Simulation summary

Gd<sub>3</sub>Pd<sub>7</sub>P<sub>4</sub> in C2/m; r2SCAN meta-GGA (remark: the crystal is unstable); energy to give off solid Gd: 2.74 eV per atom
GdPd<sub>3</sub>B in Pm-3m; r2SCAN meta-GGA (remark: the crystal is unstable); energy to give off solid Gd: 1.44 eV per atom